Computed values

r2SCAN on r2SCAN+rVV10 geometries gives a surface Zr atom (bonded to 6 O, and to F of the adsorbate; 1.1 Å below the adsorbate-free surface's top heavy atom) beside intact adsorbed XeF2 on clean (-111)-oriented monoclinic ZrO<sub>2</sub> surface (coverage 0.75 per nm²) (remark: at best metastable, as a reacted form is lower) a Bader atomic charge q(Zr) in the electronic ground state of 2.67 e and a net Bader charge of the core-ionized zirconium atom, core-hole charge included of 2.71 e.